ωB97M-V//r²SCAN+rVV10 run on O₃ on the α-cristobalite SiO₂(101) facet with 4.9 OCH₃ moieties per nm², coverage 0.61 per nm², intact (remark: not checked against measurements; at best metastable, as a reacted form is lower in r2SCAN+rVV10) finished: adsorption energy, negative when adsorption is favourable = -0.17 eV
r²SCAN+rVV10 run on bare Ir(111), band of the in-plane vibration of H bonded to three Ir (the lower in wavenumber of 2 such; one mode per cell) at the reacting site before the step F* + H* → HF (earlier: HF dissociates at a bond to H), 1.0 nm² cell (remark: not checked against measurements) finished: IR band intensity per simulation cell (electric field along the surface normal) = 0.0 km/mol
RPBE at r²SCAN's lattice run on wurtzite BeO, fluorine–hydrogen defect pair (F_O–Hᵢ), charge 0, Cs symmetry, local vibrational mode: the 3rd highest of 3, a bend or wag of H across its bonds to Be and Be finished: wave number within the harmonic approximation = 1271 cm-1
r2SCAN meta-GGA run on a-In-Ga-O (cation ratio In:Ga = 1:5), In atom (bonded to 6 O; 2.69 Å from the defect) at interstitial H (charge -1; as a hydroxyl; nearest metals Ga at 2.4 Å, Ga at 2.7 Å, In at 2.7 Å, Ga at 2.8 Å and In at 3.2 Å) (remark: such values missed their lab check, which had only other elements; a learned potential made the glass; it may ionize in a larger cell; metals trap two of the electrons, and in HSE06 such forms are almost never as stable as charge +1) finished: C_Q(¹¹⁵In) = 199 MHz, quadrupolar asymmetry = 0.46
HSE06 hybrid DFT run on interstitial O near the interface of SiO2 on Si(111), 0.6 Å into the Si from interface 1, bonded to 2 Si at charge 0, bonded to 2 Si at charge -2, Fermi level at the VBM of Si, against O2 molecules (remark: one site in one model; not checked against measurements) finished: formation energy (q = 0) = -3.76 eV
r²SCAN+rVV10 run on bare Si₀.₅Ge₀.₅(100) in the p(2×2) buckled-dimer reconstruction, surface Ge atom (bonded to Si and 2 Ge, and to O of the adsorbate; 3.3 Å below the adsorbate-free surface's top heavy atom) beside reacted O2 (split into O (on Si) and O (on Ge and Si)), coverage 0.82 per nm² (remark: one random arrangement of the alloy; other products may be lower) finished: internuclear distance of the germanium-silicon bond = 2.37 Å, length of the shortest germanium–germanium bond = 2.45 Å, longest Ge–Ge bond length = 2.47 Å, substrate–adsorbate bond distance d(Ge–O) = 1.91 Å
optB86b-vdW on r²SCAN geometries run on HfN [Fm3̄m], lanthanum atom occupying a hafnium lattice site (remark: not checked against measurements) finished: La impurity formation energy, referenced to bulk La and bulk Hf = 1.97 eV
DFT (PBEsol) run on BN [P6₃mc], wurtzite structure, in tension along [0001], other stresses relaxed finished: true tensile stress σ at ε = 11.2% = 59.2 GPa, true tensile stress σ at ε = 12.5% = 49.9 GPa
DD-RSH-CAM run on InAl3P4 [P-43m], Sb on P's site, an ordered alloy finished: Sb–Al nearest-neighbour bond length for charge +1 = 2.62 Å, displacement of Sb from the lattice site in charge state +1 = 0.09 Å
RPBE//r²SCAN+rVV10 run on ScF3(100) at its sixfold site, reaction Sc* + 3 F* + 2 Si(CH3)3(OCH3)(g) → Sc vacancy + ScF(OCH3)2(g) + 2 SiF(CH3)3(g) at a top Sc atom (originally bonded to 6 F), 1.62 nm² cell (remark: r2SCAN+rVV10 missed its lab check on which materials etch; includes a rearrangement of the surface; the vacancy's form may be peculiar to r2SCAN+rVV10) finished: overall reaction energy per atom removed = 4.06 eV
r²SCAN with half a core hole run on a-In-Zn-O (cation ratio In:Zn = 1:1), O atom (neighbours Zn at 2.00 Å (which has 4 O), Zn at 2.06 Å (4 O), In at 2.24 Å (6 O), In at 2.29 Å (6 O)), defect-free, quenched sample 6, 1 eV broadening, energy scale calibrated to ZnO's measured peak (remark: not checked against measurements; a learned potential made the glass) finished: cross section at the 1st of 3 maxima in the O K-edge NEXAFS spectrum = 1.39 Mb, O K-edge absorption cross section at the 2nd of 3 peaks = 0.86 Mb, σ_peak (O K-edge XAS, peak 3 of 3) = 0.57 Mb
HSE06 hybrid DFT run on Ga dangling bond (backed by three N) with added OH near the interface of SiO2 on GaN(1-100), 0.6 Å into the GaN from interface 1 (remark: one site in one model; its depth differs with its charge; this method missed its lab check) finished: Fermi contact coupling of 17O at the atom carrying the most spin, charge state +1 = -86.8 MHz